Simulation summary

We ran OFR2 on Sc₂TiO (space group P6₃/mmc) and found that its electronic density of states near the Fermi level (within about 0.2 eV) is 0.823 states/eV per atom.

We ran PET-MAD-S 1.6 (machine-learned potential) on CaRh₃Si₂ (space group P6/mmm) and found that its volume per atom is 16.1 Å^3/atom.

We ran DFT-PBEsol on TaRh₆Al₅ (space group Cmmm) (remark: without LO-TO splitting) and found that its ω_max(Γ) is 349 cm-1.

When MgCd3Se2Te2 (space group Cmm2) is calculated with TASK, the computed direct gap Eg,dir is 2.288 eV.

We ran TPSS on BaPbSn₂O₆ (space group Pmm2) ((010) biaxial strain, ε = -1.5%) and found that its average electron effective mass is 0.25 m0.

We ran MGGAC on MgSnCl₆ (space group P312) and found that its average electron effective mass is 0.48 m0.

When Ba₂SrAu₃In₉ (space group Fmm2) is calculated with rev-vdW-DF2, the electronic density of states near the Fermi level (within about 0.4 eV) is 0.418 states/eV per atom.

We ran OFR2 on NbTaGe (space group P4/nmm) and found that its electronic density of states near the Fermi level (within about 0.2 eV) is 0.510 states/eV per atom.

We ran DFT-HSE06 on coesite (silicon(IV) oxide) (-2.4% strain along the [001] axis, no transverse cell relaxation) and found that its average nearest-neighbor distance ⟨dNN⟩ is 1.606 angstrom, its shortest Si–neighbor distance in the first coordination shell is 1.595 angstrom and its longest center-to-vertex distance in the Si coordination polyhedron is 1.620 angstrom.

We ran SevenNet-0 (machine-learned potential) on rock-salt caesium chloride (space group Fm-3m) and found that its elastic stiffness c11 is 18.15 GPa, its elastic stiffness c12 is 6.39 GPa and its elastic stiffness c44 is -3.50 GPa.

We ran PET-OMat-S (machine-learned potential) on FeNbF6 (space group Fm-3m) (remark: without LO-TO splitting) and found that its ω_max(Γ) is 623 cm-1.

We ran DFT-HSE06 on CdZn3Te4 (space group I-42m) and found that its volume per atom is 30.5 Å^3/atom.